{"formula": "CsO", "sg": "Immm", "xc": "revPBE", "computed band gap [eV]": 2.03}
{"formula": "Y5Sc3In4N12", "sg": "No. 119", "xc": "DFT-r2SCAN", "mass density [g cm⁻³]": 6.302, "avg. NN distance rNN [angstrom]": 2.307, "a-axis length [angstrom]": 4.739, "c lattice constant [angstrom]": 28.32, "mean separation ⟨d⟩ between scandium and its 6 closest neighbors [angstrom]": 2.333, "mean separation ⟨d⟩ between yttrium and its 6 closest neighbors [angstrom]": 2.381}
{"formula": "ordered Hg0.5Zn0.5Te", "sg": "No. 160", "case": "point defect V_Te^0 (next to 3 Hg and 1 Zn), under +2.4% of biaxial strain in the (0001) plane ({111} on the underlying cubic axes), 28-atom cell, from the pure elements", "xc": "DFT-PBE", "remark": "doubtful: it includes the strain energy of another functional's geometry", "E_form [eV]": 1.29}
{"formula": "SiO2", "sg": "No. 1", "case": "point defect H_i^0, 24-atom cell", "xc": "DFT-PBE", "total spin moment per cell [μB]": 1, "largest on-site spin moment [μB]": 0.263}
{"formula": "ordered AlAs0.75Sb0.25", "sg": "No. 8", "case": "point defect H_i^0, under +1.2% of biaxial strain in the (10-10) plane (on the ordered crystal's own axes), 32-atom cell, from the pure elements", "xc": "DFT-PBE", "remark": "doubtful: it includes the strain energy of another functional's geometry", "E_form [eV]": 1.55}
{"formula": "CrSi (11-20) surface", "sg": "No. 194", "case": "6.2 Å film", "xc": "DFT (LDA)", "remark": "doubtful", "electronic density of states near the Fermi level (within about 0.2 eV) [states/eV per atom]": 0.933}
{"formula": "zinc-blende GaSb", "sg": "F-43m", "case": "(110) surface, 8.6 Å film", "xc": "DFT-PBEsol", "specific surface energy [J m-2]": 0.56}
{"formula": "RuCoNi", "sg": "P21/m", "case": "(100) surface, 8.7 Å film", "xc": "DFT-PBEsol", "vacuum work function [eV]": 4.84}
{"formula": "CoNiGeSi", "sg": "P21", "case": "(100) surface, 13.5 Å film", "xc": "DFT (LDA)", "electronic density of states near the Fermi level (within about 0.2 eV) [states/eV per atom]": 0.439}
{"formula": "zincblende TlBi (110) surface", "case": "5.0 Å film", "xc": "DFT-PBE", "avg. NN distance rNN [angstrom]": 2.998, "vertical distance between the film's topmost and bottommost nuclei [angstrom]": 3.170, "shortest interatomic distance [angstrom]": 2.998}
{"formula": "ordered Mg0.25Zn0.75O (11-20) surface", "sg": "No. 156", "case": "6.6 Å film", "xc": "DFT-PBE", "ionization potential [eV]": 5.91}
{"formula": "MgZr3", "sg": "No. 221", "xc": "DFT-PBE", "remark": "doubtful: it includes the strain energy of another functional's geometry", "heat of formation [eV per atom]": 0.02}